DFT results

According to DFT-LDA, CsIn2 (space group Imma) (remark: without LO-TO splitting) has an ω_max(Γ) of 122 cm^-1.
At the r2SCAN+D3(BJ) level, Na2PdH6 (space group Fm-3m) (remark: without LO-TO splitting) shows an ω_max(Γ) of 2013 cm^-1.
At the PET-MAD-S 1.6 (machine-learned potential) level, TiGe2 (space group P6222) (remark: without LO-TO splitting) shows an ω_max(Γ) of 285 cm^-1.
At the PET-OMAD-S (machine-learned potential) level, TiPtCu2 (space group I4/mmm) (remark: without LO-TO splitting) shows an ω_max(Γ) of 252 cm^-1.